At the RPBE//rev-vdW-DF2 level, bond scission in SiCl₃CH₂CHCH₂* to give CH₂CHCH₂* and SiCl₃* on NiSi(010) with a mixed Ni–Si termination (axis convention b < a < c) (remark: DFT didn't follow the whole path) shows an E_TS − E_IS, with the adsorbed reactant as initial state of 1.35 eV and an apparent activation energy relative to the gas-phase reactant of 0.65 eV.
At the r²SCAN+rVV10//rev-vdW-DF2 level, CH₃(ad) → CH₂(ad) + H(ad) on CoSi(100) (Co/Si-terminated) with CH₃ precoverage 6.8 nm⁻² (1.17 nm² cell) (remark: the same calculation in rev-vdW-DF2 missed its lab check on clean surfaces' barriers; the layer rearranges into a higher form than its reference, and a lower one may exist; the slab's lower magnetic state isn't used) shows an E_TS − E_IS, with the adsorbed reactant as initial state of 0.44 eV and an E_a,rev (from separately adsorbed products) of 0.13 eV.
According to r²SCAN+rVV10//rev-vdW-DF2, the reaction OH* → H* + O* on Si/Ti-terminated C54-TiSi2(131) (axes a < b < c) (remark: the same calculation in rev-vdW-DF2 missed its lab check; the surface itself rearranges) has an E_TS − E_IS, with the adsorbed reactant as initial state of 0.90 eV.
According to rev-vdW-DF2, the surface reaction TaF₅_ad → TaF₄_ad + F_ad on Al-terminated Al₃Ta(110) in the presence of 17.9 coadsorbed Ta per nm² (1.4 nm² cell) (remark: this method missed its lab check on clean surfaces' barriers; an adsorbed state may be short-lived; it may split as it lands) has an E_TS − E_IS, with the adsorbed reactant as initial state of 0.14 eV.
According to rev-vdW-DF2, the reaction N2H4* → 2 NH2* on Ir(211) precovered with 1.6 hfac per nm² (1.82 nm² cell, hfac: hexafluoroacetylacetonate) (remark: this method missed its lab check on clean surfaces' barriers) has an E_TS − E_IS, with the adsorbed reactant as initial state of 0.28 eV and an E_a,rev (from separately adsorbed products) of 2.16 eV.
At the RPBE//rev-vdW-DF2 level, Rh(acac)* → Rh(CH₃C(O)CHC(CH₂)O)* + H* on Rh(100) (acac: acetylacetonate) shows an E_TS − E_IS, with the adsorbed reactant as initial state of 0.34 eV.
According to RPBE//rev-vdW-DF2, the AlClI₂* → AlI₂* + Cl* step on a η2-CuAl(001) slab with Al/Cu termination, Miller indices referred to axes b < c < a has an E_TS − E_IS, with the adsorbed reactant as initial state of 0.48 eV and an apparent activation energy relative to the gas-phase reactant of -0.97 eV.
At the r²SCAN+rVV10//rev-vdW-DF2 level, the reaction NH2NH* → NH2* + NH* on Ni(111) (remark: the same calculation in rev-vdW-DF2 missed its lab check) shows an E_TS − E_IS, with the adsorbed reactant as initial state of 0.78 eV.